Computed values

r2SCAN+D3(BJ) predicts that YV3O6 in R3 has a D(E_F) of 0.578 states/eV per atom, a spin polarization near E_F of 100 % and a maximum local spin moment of 1.620 μ_B.

GGA-PBEsol gives trigonal NbSiCSn in P3m1 a D(E_F) of 0.971 states/eV per atom.